LC-ωPBE-D3(BJ)/SMD//B3LYP-D4 predicts that Zn–O bond scission in Zn(OH)(H₂O)₂–OGa(OH)₂(H₂O) by the HF₂⁻ ion in water (cluster model of In-, Ga-, Zn- or Sn-based oxides like IGZO or ITO) (3 further explicit waters, etchant at 1 mol/L, an alternative to the lowest path found, a path on which the metal first binds the new group) (remark: this method missed its lab check; the metal has fewer neighbors than in many solids, so may react far more easily than its film; the metal may hold too few waters; ωB97M-V's barriers on metals are below measured ones; forms with a further bridge, which can be much lower, were left out) has an effective activation Gibbs energy at 25 °C (maximum rise above the lowest preceding minimum, reactants included) of 33.0 kJ/mol.